[DFT-r2SCAN] vacancy-compensated Li-doped wurtzite ZnO (Li on 4.17% of cation sites, vacancies on 2.08% of O sites), fully relaxed, single Zn46Li2O47 SQS (remark: the same calculation in r2SCAN+rVV10 missed its lab check): optical permittivity perpendicular to c = 4.26, optical permittivity along c = 4.30
[DFT-r2SCAN] non-crystalline In-Zn oxide of metal composition In:Zn = 1:2, Zn atom (bonded to 4 O; to 3 O without the defect; 3.42 Å from the defect) at an O vacancy holding one H (charge +1; as H on metal; the missing O was bonded to 1 In and 3 Zn; nearest metals Zn at 1.9 Å, Zn at 2.0 Å, In at 2.3 Å, Zn at 2.6 Å and Zn at 3.4 Å) (remark: such values missed their lab check; a learned potential made the glass): quadrupole coupling C_Q of ⁶⁷Zn = 25.5 MHz, field-gradient asymmetry η = 0.26
[r2SCAN+rVV10] cubic zinc-blende ZnO with Zr substituted on 4.17% of the cation sites and 4.17% of the cation sites left vacant for charge compensation, fully relaxed, single Zn44Zr2O48 SQS (remark: not checked against measurements): lattice constant a = 4.535 Å
[r2SCAN+rVV10] wz-AlN:Mg,Mo with 37.5% Mg and 12.5% Mo as percentages of all cation sites, cell relaxed to zero stress, single Al24Mg18Mo6N48 SQS, lowest-energy polarization inversion path found with no imposed uniformity, 48 f.u. (remark: not checked against measurements; an electronic state is unsure; a structure has almost no gap, so the k-mesh may be too coarse; the saddle is unconfirmed; a structure wasn't relaxed in its final electronic state; sensitive to the k-mesh or electronic state): switching barrier = 28.0 meV per formula unit
[rev-vdW-DF2 on r2SCAN+rVV10 geometries] single C atom with free-standing divacancy-containing graphene, atom at the site where it lands (remark: bonds of the sheet break open): net spin moment = 1.4 μB
[rev-vdW-DF2] the reaction CO* → C* + O* on Al-terminated γ-TiAl(110) precovered with 17.5 Al per nm², 1.37 nm² cell (remark: not checked against measurements): reaction energy (each species adsorbed separately) = -1.73 eV
[r2SCAN-D4//ωB97X-D3(BJ)] gas-phase ligand-exchange reaction MoF5 + BCl3 → MoClF4 + BCl2F (remark: not checked against measurements): reaction enthalpy at 298 K = -63.7 kJ/mol
[RPBE//r2SCAN+rVV10] hydroxylated α-cristobalite SiO2(101) with 4.9 single silanols per nm², reaction O-SiHCl2* + OH → O-SiHCl(OH)* + Cl (ligand's substitution by a radical; following O-H* + SiHCl3 → O-SiHCl2* + HCl; the grafted Si is bonded to one O of the surface), surface cell area 1.63 nm² (remark: not checked against measurements; an electron probably moves on adsorption; the surface has already gained unpaired spins): adsorption energy before reaction (negative if bound) = -0.98 eV
[HSE06 ΔSCF on r2SCAN+rVV10 geometries] pristine AlN(10-10), surface N atom (bonded to 4 Al; 0.1 Å below the adsorbate-free surface's top heavy atom) beside intact adsorbed Mo(CO)6, 1.08 nm⁻² coverage (remark: its lab check passed, but had no case like this; a bond of the surface opens): core-level N 1s binding energy (from the vacuum level of the adsorbate-free surface, calibrated to one measured line) = 401.09 eV, core-level N 1s binding-energy shift (relative to the substrate's own line) = -0.03 eV
[DFT-r2SCAN] amorphous In-Ga-Zn oxide (In:Ga:Zn = 1:3:6), Zn atom (bonded to 5 O; 3.84 Å from the defect) at interstitial H (charge -1; as H on metal; nearest metals In at 1.8 Å, Zn at 1.9 Å, Zn at 2.5 Å, Zn at 3.0 Å and Zn at 3.0 Å) (remark: not checked against measurements; a learned potential made the glass; usually not the lowest form at this charge; without the cell's charged background, about 0.2 eV higher per unit of positive charge; with the core hole its sign may differ): initial-state Zn 1s binding-energy shift (relative to its element's mean in the defect-free film) = -0.14 eV, initial-state Zn 1s binding-energy shift (relative to the same atom without the defect) = -0.02 eV
[TASK on r2SCAN geometries] MgZnO2 (Pmc2₁) containing 6.6×10²⁰ cm⁻³ Cl dopants on O sites (Cl occupancy of 1.56% of the O sites), ordered alloy, periodic array of neutral dopants, site beside 2 Mg and 2 Zn, at the undoped r2SCAN lattice, site symmetry m, no spin-orbit coupling (remark: not checked against measurements; another form is close in energy, and other methods may prefer it): shift of the valence band edge on doping (aligned at the host's cores) = -0.009 eV, spectral weight kept by the valence band edge = 94 %, share of the valence band edge on Cl = 0.1 %, shift of the conduction band edge on doping (aligned at the host's cores) = -0.036 eV, spectral weight kept by the conduction band edge = 99 %, share of the conduction band edge on Cl = 0.7 %
[rev-vdW-DF2] the reaction CH3CH2OH* → CH2CH2OH* + H* on Mo(110) precovered with 10.7 O per nm², 1.12 nm² cell (remark: this method missed its lab check on clean surfaces' barriers; the layer has a lower arrangement that the search missed; the layer rearranges into a higher form than its reference, and a lower one may exist; any barrier to entering the layer is left out): energy of the transition state relative to the gas-phase reactant = -0.16 eV
[DFT-HSE06] hexagonal La2O3 in P-3m1, Hf on La's site next to a vacancy of O, charge 0, spin 1/2, on the O site with 4 La at a mean 2.39 Å, about Cs symmetry, nucleus: La with 7 O at 2.36 to 2.69 Å, 3.9 Å from the atom with the most spin, mean of 2 alike (remark: hardly checked against measurements for such a metal; this charge is never the stable one; the orbital term is left out, and may be large; the isotropic part lacks core polarization): principal ¹³⁹La hyperfine value (smallest in size) = 6.95 MHz, principal ¹³⁹La hyperfine value (middle in size) = 7.65 MHz, principal ¹³⁹La hyperfine value (largest in size) = 8.49 MHz
[DFT-r2SCAN] W in Pm-3n, S trapped at a vacancy, the lowest of the inequivalent W sites, S next to 8 W: shortest S-W distance = 2.45 Å, distance of S from the nearest ideal W site = 0.70 Å
[DD-r2SCAN] MgO, Pd-on-Mg substitution (Pd_Mg), μ_tot(q = 0) = 2 μB, μ_tot(q = -1) = 1 μB (remark: such barriers missed their lab check, and real ones can be far lower): Marcus capture barrier (electron capture at charge 0) = 0.51 eV
[LAK on r2SCAN+rVV10 geometries] Ti-substituted 2H-WS2 (P63/mmc, 4.17% of W replaced, N_Ti = 7.7×10²⁰ cm⁻³), layered bulk crystal, periodic neutral dopants, pristine r2SCAN+rVV10 cell, no SOC (remark: not checked against measurements; its carriers just fill a band of the ordered array, and might be free in a random alloy): energy of the conduction valley at 0.25 of the way from K to H relative to the band edge (undoped host) = 0.163 eV, change on doping in the energy of the conduction valley at 0.25 of the way from K to H relative to the band edge = 0.011 eV
[DFT-r2SCAN] zinc-blende GaAs in F-43m, Ga on As's site next to interstitial H, net spin 1 μB at charge 0 and 0 μB at charge -1: mass-weighted displacement ΔQ between the charge states (0/-1) = 2.07 amu^½ Å, largest displacement of an atom between the charge states (0/-1) = 0.10 Å
[HISS] O dangling bond with two Hf back bonds close to the interface of amorphous HfO2 on monolayer WS2, 1.2 Å into the amorphous HfO2 from interface 1, total charge 0, reaction: O-H + H′2 → O-H′ + HH′ (remark: one path at one site in one model; not checked against measurements): energy of the initial state relative to the neutral passivated site alone and H2 in the gas = 0.23 eV, energy of the transition state relative to the neutral passivated site alone and H2 in the gas = 1.60 eV, energy of the final state relative to the neutral passivated site alone and H2 in the gas = 0.23 eV
[DFT-r2SCAN] an extra Rh atom in amorphous Si2N2O, charge -1, mean over cells' lowest sites (remark: this method missed its lab check; a learned potential made the glass): distance from Rh to its nearest atom = 2.13 Å
[r2SCAN with HSE06 band edges] wurtzite BeO, silver substituting for beryllium (remark: this method missed its lab check on levels): zero phonon line (electron capture at charge 0) = 6.41 eV, relaxation energy (electron capture at charge 0) = 1.08 eV, mean phonon energy (electron capture at charge 0) = 97 meV, lower bound on the Huang Rhys factor (electron capture at charge 0) = 11.2, classical barrier to nonradiative capture (electron capture at charge 0) = 6.54 eV, emission width at 300 K (electron capture at charge 0) = 0.78 eV
[harmonic transition-state theory on r2SCAN+rVV10//rev-vdW-DF2] reaction CCCH2CHC(O)O* + O* → CCCH2CC(O)O* + OH* on the Ir(100) surface (remark: the same calculation in rev-vdW-DF2 missed its lab check on barriers): log10 of the forward rate constant in s⁻¹ (200 °C, per site at unit coverages) = -0.2, log10 of the forward rate constant in s⁻¹ (300 °C, per site at unit coverages) = 2.2, log10 of the forward rate constant in s⁻¹ (400 °C, per site at unit coverages) = 3.9, log10 of the backward rate constant in s⁻¹ (300 °C, per site at unit coverages) = -0.8
[PBE0-D3(BJ)/SMD//B3LYP-D4] Si(OH)3–SbH2 cluster model of Sb-doped silicon with its Si–Sb bond cleaved by HF2⁻ in aqueous solution, plus 3 explicit H2O, etchant conc. 1 M, proceeding associatively (remark: this method missed its lab check): Gibbs energy barrier at 25 °C (largest rise from the reactants or any minimum reached first) = 57.3 kJ/mol, log10 of the Eyring rate per bond in s⁻¹ (25 °C, 1 mol/L of etchant) = 2.7
[DFT-r2SCAN] non-crystalline In-Ga oxide of metal composition In:Ga = 1:5, O atom (bonded to 2 In and 2 Ga; 2.59 Å from the defect) at interstitial H (charge -1; as H on metal; nearest metals Ga at 1.6 Å, Ga at 2.3 Å, Ga at 2.4 Å, Ga at 2.9 Å and In at 3.2 Å) (remark: such values missed their lab check; a learned potential made the glass; usually not the lowest form at this charge): quadrupole coupling C_Q of ¹⁷O = -3.18 MHz, field-gradient asymmetry η = 0.86
[r2SCAN+rVV10] hydroxylated alpha-Al2O3 (0001) carrying 15.3 × 10¹⁴ bridging OH/cm², band of the Al-O stretch of OH bonded to two Al (mixed with the bend of OH bonded to two Al; 2 modes per cell) at the reacting site before the step O-H* + O-Hf(OH)3* → (O)2Hf(OH)2* + H2O (earlier: HfCl4 binds at O-H and loses Cl as HCl, then H2O replaces the grafted group's Cl with OH, releasing HCl (three times)), 1.4 nm² supercell (remark: less sure, as it couples to atoms that were held): share of the named motion in the band = 68 %